Calculated properties

* baddeleyite-type HfO₂, Feᵢ, charge +2, spin 2, about Ci symmetry, nucleus: Hf with 7 O at 2.04 to 2.22 Å, 2.99 Å from the atom with the most spin, mean of 2 alike: PBEsol on HSE06 geometries (remark: hardly checked against measurements for such a metal; the isotropic part lacks core polarization) isotropic component of the ¹⁷⁷Hf hyperfine tensor 2.02 MHz, ¹⁷⁷Hf dipolar HFC A_dip (A∥ = A_iso + 2A_dip) 0.12 MHz